crystal; case; functional; remark; result
atomic H adsorbed on Al-terminated Al3Ta(110) precovered with 17.2 Al per nm²; 1.4 nm² cell; rev-vdW-DF2; -; d(H_ads–Al_surf), shortest 1.79 Å
atomic H adsorbed on Al-terminated γ-TiAl(110) precovered with 8.8 C per nm²; 1.37 nm² cell; rev-vdW-DF2; "the surface itself rearranges; the layer rearranges into a lower form than its reference; the layer has a lower arrangement that the search missed; may include a further rebuilding of the surface; the layer is metastable"; "d(H_ads–Al_surf), shortest 1.71 Å; d(H_ads–Ti_surf), shortest 1.95 Å"